SevenNet-0 (machine-learned potential) predicts that the (110) surface of UNi2In (Fm-3m) (6.8 Å film) has a surface energy per unit area of 1.2 J/m².

hybrid DFT (HSE06) predicts that Ag substituting for V (site 3 of 3) in V5S8 (C2/m) (1 in 10) has a spin polarisation in the vicinity of the Fermi level of 91.52 %, a total spin moment per cell of 14 μB and a maximum local spin moment of 1.837 μB.

r2SCAN+SOC gives a lead dopant on a magnesium site (12-fold site) in anticotunnite magnesium silicide (sublattice concentration 1/16) (remark: doubtful: it includes the strain energy of another functional's geometry) a ΔE_sub of 1.5 eV.

DFT-PBEsol gives Sc6Ge2PTe3 (C2/m) a calculated VBM–CBM gap of 0.0 eV.

MS0 predicts that a neutral vacant carbon site (site 4 of 4) in ordered SnSi2.5Ge1.5C2 (P1) (simulation box of 28 atoms) has a near-Fermi-level density of states (DOS, window half-width ≈ 0.4 eV) of 0.178 states/eV per atom.

DFT-PBEsol gives the (11-20) surface of KLiMnCl6 (P312) (6.2 Å film) a maximum local spin moment of 2.911 μB.

DFT (r2SCAN) gives a neutral Ga vacancy in Ru4Zn2GaGe (P4/mmm) (32-atom cell) a near-Fermi-level density of states (DOS, window half-width ≈ 0.4 eV) of 1.068 states/eV per atom.

DFT (r2SCAN) gives a thin (100)-oriented layer of NiAl2 (slab thickness ca. 13 Å, Miller indices {111} referred to the underlying cubic lattice) (remark: doubtful) a near-Fermi-level density of states (DOS, window half-width ≈ 0.2 eV) of 0.514 states/eV per atom.